| formula | space group | system | method | result |
|---|---|---|---|---|
| TaPd2 | - | (001) film, about 12 Å thick, with Ni for the outermost Pd | DFT-r2SCAN | work function 5.22 eV |
| AlGa2Hf2 | Fdd2, #43 | - | HSE12s | density of states within about 0.4 eV of the Fermi level 0.400 states/eV per atom |